Computed values

r²SCAN predicts that cleavage through a sheet of interstitial H in the (-111) plane of HfO2 [P21/c] (baddeleyite structure, axes a < b < c, β = 100°, 4.57 H per nm² or 2 per primitive cell of the plane, neutral cell, cut between atomic planes 0.67 Å apart, with O outermost on both sides, with H in the crystal before cleaving) has a Bader charge of H (the lower of its 2 distinct values) of -0.05 e, a Bader charge of H (the higher of its 2 distinct values) of 0.03 e, a shortest H-H distance of 0.741 Å and an expansion normal to the sheet of 0.06 Å.

HSE gives the Al_Zr–V_O center in monoclinic ZrO2 (charge 0, spin 1/2, on the O site with 3 Zr at a mean 2.09 Å, about C1 symmetry, nucleus: Al with 5 O at 1.84 to 2.02 Å, part of the defect, 4.39 Å from the atom with the most spin) a quadrupole coupling eQVzz/h of ²⁷Al of 8.98 MHz, a field-gradient asymmetry η of 0.16, a net spin on the atom (in its Voronoi cell) of 0.047 electrons, a net s spin on the atom (in its PAW sphere) of 0.002 electrons, a net p spin on the atom (in its PAW sphere) of 0.003 electrons and a net d spin on the atom (in its PAW sphere) of 0.001 electrons.

DD-PBE0 on HSE06 geometries predicts that the Sr_Hf–Sr_Hf center in ordered Hf0.5Zr0.5O2 [Pc, #7] (polar orthorhombic phase, Hf and Zr in alternate (001) planes, charge -1, spin 1/2, about C1 symmetry, nucleus: Zr with 7 O at 2.02 to 2.29 Å, 3.99 Å from the atom with the most spin) (remark: this charge is never the stable one; the isotropic part lacks core polarization) has an axial ⁹¹Zr hyperfine coupling b (A∥ = a + 2b) of -5.95 MHz.

DD-RSH-CAM gives Se_Te in ordered Mg0.75Cd0.25Te [P-43m, #215] (ordered alloy) an only stable charge of 0.00 e.

HSE06-D3(BJ)//r2SCAN+rVV10 with a CCSD(T) cluster correction predicts that the etch step (*C)3CH + Cl(g) → (*C)3C• + HCl(g) (Cl• taking H) on diamond(111), with one H on each top C atom (0.88 nm² cell) (remark: not checked against measurements; without the halogen atom's spin-orbit coupling) has a reaction energy (from the separated reactants to the separated products) of 0.08 eV.

transition-state theory with Eckart tunneling on CCSD(T)//ωB97X-D3(BJ) gives the ligand-exchange pathway from SiHCl3 + SnCl4 to SiCl4 + SnHCl3 in the gas phase (remark: not checked against measurements; its basis overbinds saddles with such heavy atoms, so the barrier is probably too low) a log10 of the rate constant in cm³ molecule⁻¹ s⁻¹ (100 °C, high-pressure limit) of -36.5, a log10 of the rate constant in cm³ molecule⁻¹ s⁻¹ (200 °C, high-pressure limit) of -32.0, a log10 of the rate constant in cm³ molecule⁻¹ s⁻¹ (300 °C, high-pressure limit) of -29.0 and a log10 of the rate constant in cm³ molecule⁻¹ s⁻¹ (400 °C, high-pressure limit) of -26.9.

LAK on r2SCAN geometries gives an O atom (bonded to 4 In; 2.79 Å from the defect) at interstitial H (charge +1; as a hydroxyl; nearest metals Ga at 2.4 Å, Ga at 2.7 Å, In at 2.8 Å, In at 2.8 Å and In at 2.8 Å) in In-Ga-O in the amorphous phase (In:Ga at. ratio 1:1) (remark: such values missed their lab check; a learned potential made the glass) a quadrupole coupling C_Q of ¹⁷O of 1.28 MHz.

G0W0@ωB97X-D3(BJ)//ωB97X-D3(BJ) gives gaseous OsCp (name: (cyclopentadienyl)osmium) (remark: not checked against measurements; a structure keeps a stray imaginary mode) a binding energy of occupied level 1 (counted from the highest, with levels of like energy grouped) of 6.0 eV, a binding energy of occupied level 2 (counted from the highest, with levels of like energy grouped) of 7.8 eV, a binding energy of occupied level 3 (counted from the highest, with levels of like energy grouped) of 8.1 eV, a binding energy of occupied level 4 (counted from the highest, with levels of like energy grouped) of 10.7 eV, a binding energy of occupied level 5 (counted from the highest, with levels of like energy grouped) of 13.9 eV and a binding energy of occupied level 6 (counted from the highest, with levels of like energy grouped) of 14.1 eV.